When the ZrN(10-10) surface (space group P63/mmc) (t_film = 11.0 Å) is calculated with DFT (PBEsol), the surface energy is 2.41 J/m².

We ran WC on In substituting for Ni in Ni (space group Fm-3m) (12.5% In) and found that its density of states within about 0.4 eV of the Fermi level is 1.282 states/eV per atom, its spin polarisation near the Fermi level is -38.47 % and its largest spin moment on one atom is 0.443 μB.

When Ba6PbSnO2 (space group P4/mmm) is calculated with PBE0, the calculated band gap is 0.62 eV.

We ran SCAN on In2GaTe3 (space group P-3m1) and found that its density of states within about 0.4 eV of the Fermi level is 0.388 states/eV per atom.